[r2SCAN+rVV10 with HSE06 band edges] ML phosphorene/Zn (0001) (remark: this method failed a lab check: a barrier's change between two contacts, against spectra): n-type barrier height = 0.324 eV, p-type barrier height = 1.193 eV
[r2SCAN+rVV10 with HSE06 band edges] SrNb2O6 (010) [P2_1/c]/BP (110) [F-43m]: valence band discontinuity ΔE_v (positive if higher in the film) = -3.34 eV, conduction band discontinuity ΔE_c (positive if higher in the film) = -0.78 eV
[a dielectric-dependent hybrid+SOC] LaGa0.25In0.75O3/KNbO3 on LaGa0.25In0.75O3(001) (remark: this method failed a lab check: barrier for electrons): conduction band discontinuity ΔE_c (positive if higher in the second layer) = -2.000 eV
[r2SCAN+rVV10] Cu(111) on TiO2-ended BaTiO3(001) (cubic perovskite structure) (remark: this method failed a lab check: a work of adhesion's change between two substrates): interface separation energy = 1.18 J/m^2, work of adhesion (limited to the metal's work of cohesion) = 1.18 J/m^2, contact angle = 111 °
[r2SCAN+rVV10] ZrSi2 (001) [Cmcm] on Tl2BeF4 (001) [Pnma] (remark: this method failed a lab check: work of separation): work of separation per unit area = 0.89 J/m^2
[r2SCAN with HSE06 band edges] VPt2–3C-SiC (100) interface (remark: this method failed its lab check): n-type barrier height = 0.51 eV, p-type barrier height = 1.71 eV
[r2SCAN with HSE06 band edges] Ta2Co–ZnO (0001) interface (remark: this method failed its lab check): n-type barrier height = -1.07 eV, p-type barrier height = 3.57 eV
[r2SCAN+rVV10 with HSE06 band edges] film of Ca (111) on YF3 (010): n-type barrier height = 2.29 eV